Calculated properties

dissociative electron attachment to gas-phase BH<sub>2</sub>(OH<sub>2</sub>) producing BH<sub>2</sub>⁻ and H<sub>2</sub>O / B2GP-PLYP-D3(BJ)//ωB97X-D3(BJ) (remark: not checked against measurements; a ground state's spin is unsure; the neutral has a lower form) / thermochemical threshold energy at 0 K: 0.36 eV